Calculated properties

H/Ru(10-11) adlayer, 15.1 H atoms/nm²; rev-vdW-DF2 (remark: this method missed its lab check on pure metals); average H binding energy per atom relative to gas-phase ½ H2, negative when exothermic: -0.53 eV